First-principles data

RPBE gives Mo solute at the Ir Σ5(310)[001] STGB (fcc) (solute coverage 1.07 atoms/nm²) (remark: the same calculation in r2SCAN missed its lab check) an E_seg at the most stable site (reference: most stable site in bulk Ir, negative = bound) of -0.26 eV.